An In-on-Pd substitution in Pd4Pt2B in Fddd (1 of 16 replaced) was studied in hybrid DFT (HSE06), where its density of states within about 0.4 eV of the Fermi level equals 0.393 states/eV per atom.
Within DFT (PBEsol), the (110) surface of TiCoNiCu in P4mm (4.2 Å film) (remark: doubtful: the average over energy may be far from the value at the Fermi level itself, and can even change the other way) is found to have a density of states within about 0.2 eV of the Fermi level of 0.988 states/eV per atom.
An As-on-Ga substitution in GaV2C MAX phase (1 of 8 replaced) was studied in DFT (PBEsol), where its density of states within about 0.4 eV of the Fermi level equals 0.591 states/eV per atom.
A (101)-oriented surface of CsHS (cesium bisulfide) in I4/m (6.0 Å thin film) was studied in rMS-RPBEl, where its theoretical band gap equals 3.56 eV.
The neutral Rh self-interstitial in RhBa6Sb2 in P31m (supercell size: 27 atoms, reference: pure elements) was studied in DFT (PBEsol), where its defect formation energy equals -0.58 eV.
The (100) surface of BaAu in Pnma (12.4 Å film) was studied in DFT (r2SCAN), where its density of states within about 0.2 eV of the Fermi level equals 0.771 states/eV per atom.
InHgTlCl6 in P312 was studied in SevenNet-l3i5 (machine-learned potential), where its elastic constant C44 equals 4.86 GPa, its Poisson's ratio (Hill average) equals 0.412, its longitudinal speed of sound in a polycrystal equals 2.321 km/s, its transverse speed of sound in a polycrystal equals 0.897 km/s and its elastic Debye temperature equals 95.43 K.
Within HSE06+D3(BJ), a 2D form of GaNi3Te2 in P6_3/mmc (layer number N = 1) is found to have a theoretical band gap of 0.00 eV.
Within hybrid DFT (HSE06), the neutral Ti vacancy in VTi2O6 in P4_2/mnm (cell size N_atoms = 36) is found to have a theoretical widest gap near the Fermi level of 2.595 eV, a theoretical gap between filled and empty levels of 2.595 eV, a net spin moment of the cell of 0.000 μB and a largest spin moment on one atom of 0.000 μB.
Within PET-OMat-S (machine-learned potential), Ga6PSb4As in C2 is found to have a longitudinal speed of sound in a polycrystal of 4.241 km/s, a transverse speed of sound in a polycrystal of 2.490 km/s and an elastic Debye temperature of 273.2 K.
Within DFT (PBEsol), InCuAuY in F-43m is found to have a theoretical band gap of 0.00 eV.
Within r2SCAN+D3(BJ), a P-on-N substitution (site 5 of 8) in ZnN6 in P1 (1 of 24 replaced) is found to have a substitution energy of 0.75 eV.